Al1 In2 Mg1 [I-4m2], under biaxial strain of -3% in the (001) plane; r²SCAN; lattice constant a 4.236 Å; lattice constant c 9.680 Å; density 5.371 g/cm³; mean distance to the nearest neighbour 2.995 Å; shortest distance from Mg to its first shell of neighbours 2.995 Å; longest distance from Mg to its first shell of neighbours 3.216 Å